Task: estimate the DFT-r2SCAN result for MgWAg2 (space group P4/nmm, tetragonal).
Answer: volume 17 Å³/atom

Task: estimate the DFT-r2SCAN result for Mg3Au2Al5 (space group C2/m, monoclinic).
Answer: volume 18 Å³/atom

Task: estimate the DFT-r2SCAN result for Ti6IrCu (space group P2_1/m, monoclinic).
Answer: volume 16 Å³/atom

Q: What does DFT-r2SCAN give for Ag4Fe2InAlO8 (space group C2/m, monoclinic)?
A: The volume is 13 Å³/atom.